- gas-phase electron-impact dissociative ionization e + SiF(NH3) → SiF⁺ + NH3 + 2e: PBE0-D3(BJ)//ωB97X-D3(BJ) (remark: not checked against measurements) thermochemical threshold at 0 K 8.40 eV
- the gas-phase dissociative electron attachment e⁻ + Si(OMe) → Si + OCH3⁻: CCSD(T)//ωB97X-D3(BJ) (remark: not checked against measurements) thermochemical threshold at 0 K 3.00 eV
- gas-phase dissociative ionization e⁻ + SiPhF2 → SiF2 + Ph⁺ + 2 e⁻: B2GP-PLYP-D3(BJ)//ωB97X-D3(BJ) (remark: not checked against measurements) thermochemical threshold at 0 K 10.44 eV
- gas-phase ion-pair formation e⁻ + MoO2(acac) → MoO(acac)⁺ + O⁻ + e⁻, acac: acetylacetonato: r²SCAN-D4//ωB97X-D3(BJ) (remark: not checked against measurements) thermochemical threshold at 0 K 11.70 eV
- the gas-phase dissociative ionization e⁻ + Pt(PF3)3 → Pt(PF3)2 + PF3⁺ + 2 e⁻: r²SCAN-D4//ωB97X-D3(BJ) (remark: not checked against measurements) thermochemical threshold at 0 K 12.52 eV
- the gas-phase dissociative ionization e⁻ + IrF(NH2) → IrF⁺ + NH2 + 2 e⁻: r²SCAN-D4//ωB97X-D3(BJ) (remark: not checked against measurements; a ground state's spin is unsure) thermochemical threshold at 0 K 13.29 eV
- gas-phase dissociative electron attachment e⁻ + BCl3(OMe2) → BCl2(OMe2) + Cl⁻: ωB97M-V//ωB97X-D3(BJ) (remark: not checked against measurements) thermochemical threshold at 0 K 1.47 eV
- gas-phase ion-pair formation e⁻ + TaEtCl → TaEt⁺ (rearranged) + Cl⁻ + e⁻: CCSD(T)//ωB97X-D3(BJ) (remark: not checked against measurements; a ground state's spin is unsure; spin-contaminated) thermochemical threshold at 0 K 8.33 eV
- the gas-phase dissociative ionization e⁻ + Li(allyl) → Li + allyl⁺ + 2 e⁻: B2GP-PLYP-D3(BJ)//ωB97X-D3(BJ) (remark: not checked against measurements) thermochemical threshold at 0 K 10.09 eV
- gas-phase dissociative electron attachment e⁻ + W(NtBu)2(NMe2) → W(NtBu)2⁻ + NMe2: PBE0-D3(BJ)//ωB97X-D3(BJ) (remark: not checked against measurements) thermochemical threshold at 0 K 2.72 eV
- gas-phase dissociative ionization e⁻ + GaMe(O2CH) → Ga(O2CH)⁺ + CH3 + 2 e⁻: ωB97M-V//ωB97X-D3(BJ) (remark: not checked against measurements) thermochemical threshold at 0 K 10.35 eV
- polar dissociation of gaseous Rh(O2CH)3 under electron impact (negative ion: Rh(O2CH)2⁻, positive ion: rearranged O2CH⁺): B2GP-PLYP-D3(BJ)//ωB97X-D3(BJ) (remark: not checked against measurements) thermochemical threshold at 0 K 8.46 eV
- the gas-phase dissociative electron attachment e⁻ + MgMe(NH2) → Mg(NH2) + CH3⁻: CCSD(T)//ωB97X-D3(BJ) (remark: not checked against measurements) thermochemical threshold at 0 K 2.70 eV
- gas-phase electron-impact dissociative ionization MoFCl2 + e⁻ → F⁺ + MoCl2 + 2e⁻: CCSD(T)//ωB97X-D3(BJ) (remark: not checked against measurements) thermochemical threshold at 0 K 22.53 eV
- gas-phase dissociative electron attachment e⁻ + Sn(tBu) → Sn⁻ + tBu: CCSD(T)//ωB97X-D3(BJ) (remark: not checked against measurements) thermochemical threshold at 0 K 0.60 eV
- gas-phase dissociative ionization e⁻ + Ga(EtCp)Me2 → Ga(EtCp)Me + CH3⁺ + 2 e⁻: ωB97M-V//ωB97X-D3(BJ) (remark: not checked against measurements) thermochemical threshold at 0 K 12.86 eV